DFT results

## wurtzite aluminum nitride, carbon-on-nitrogen substitution complexed with a carbon-on-nitrogen substitution, charge +1, spin 1/2, about Cs symmetry, nucleus: Al with 2 N at 1.82 Å and 2 C at 1.87 to 1.97 Å, 1.87 Å from the atom with the most spin
DD-PBE0 on HSE06 geometries results
remark: this charge is never the stable one; the isotropic part lacks core polarization
a_iso(²⁷Al): -13.1 MHz
²⁷Al dipolar hyperfine coupling b (A∥ = a_iso + 2b): -0.87 MHz